Calculated properties

r2SCAN run on GaSiCN [#156], (01-11) facet (remark: may be polar) finished: surface energy per unit area = 3.02 J m-2
r2SCAN run on Sc2CuGa8 [P4/mmm], (113) surface finished: surface energy per unit area = 0.80 J m-2
r2SCAN run on MgCu6Ga6 [Immm], (013) surface finished: surface energy per unit area = 1.08 J m-2
r2SCAN+rVV10 run on Ga3N2O2F11 [C2/m], (001) surface finished: surface energy per unit area = 0.57 J m-2